{"compound": "bare W(110)", "system": "HfCl4 adsorbed on a full inhibitor layer of C6H6 (bound by C6H6 → C6H5* + ½ H2; 2.7 per nm²), less one molecule per cell,, 1.48 nm² cell", "method": "r2SCAN+rVV10", "shortest distance from the molecule's Cl to the surface's W [Å]": 2.58, "shortest distance from the molecule's Hf to the surface's W [Å]": 2.66, "height of the precursor's Hf above the undisturbed layer's top heavy atom [Å]": 0.1, "net Bader charge of the adsorbed molecule [e]": -0.69}